{"compound": "Am7O12", "space_group": "No. 148", "method": "r²SCAN", "magnetization M [Bohr magnetons per atom]": 2.05}
{"compound": "C4H8CuN4O8", "space_group": "No. 15", "method": "r2SCAN+rVV10", "magnetization M [Bohr magnetons per atom]": 0.00}
{"compound": "EuCd2I6", "space_group": "No. 166", "method": "r2SCAN+rVV10", "magnetization M [Bohr magnetons per atom]": 0.78}
{"compound": "VPd2Pt8", "space_group": "No. 12", "method": "r²SCAN", "magnetization M [Bohr magnetons per atom]": 0.00}
{"compound": "CsPa2S5", "space_group": "No. 71", "method": "r2SCAN+rVV10", "magnetization M [Bohr magnetons per atom]": 0.12}
{"compound": "AgNiCrF6", "space_group": "No. 163", "method": "r2SCAN+U", "magnetization M [Bohr magnetons per atom]": 0.11}
{"compound": "K2Cu3CdF12", "space_group": "No. 166", "method": "r²SCAN", "magnetization M [Bohr magnetons per atom]": 0.08}
{"compound": "LiPu4Tl5", "space_group": "No. 123", "method": "r²SCAN", "magnetization M [Bohr magnetons per atom]": 0.00}